Compound; Case; Theory; Remark; net Bader charge of the sulfur atom in the ground state [e]; Final-state partial charge on S from Bader analysis, including the charge of the core hole [e]; Adsorbate Bader electron gain in the core-hole state (overstates charge transfer)
Ir(111), with a quarter layer of O in fcc hollows (2×2); S atom (bonded to 4 F, and to Ir of the surface) of intact adsorbed SF4, coverage 0.98 per nm²; r²SCAN on r²SCAN+rVV10 geometries; at best metastable, as a reacted form is lower; 2.55; 1.82; 0.92
clean (10-10)-oriented GaN surface; S atom (bonded to H and C, and to Ga of the surface) of intact adsorbed EtSH, θ = 1.01 nm⁻²; r²SCAN on r²SCAN+rVV10 geometries; at best metastable, as a reacted form is lower; -0.04; -0.09; 0.27